Compound & Space group & System & Functional & Calculated E$_{gap}$ [eV] \\
\hline
KRb2InCl6 & R-3 & on the lattice of Cs2KInCl6 & TPSSh & 4.86 \\
ordered In$_{0.25}$Ga$_{0.5}$Al$_{0.25}$As & Pmm2 & +1.6% biaxial strain in the (001) plane & HSE06 & 1.18 \\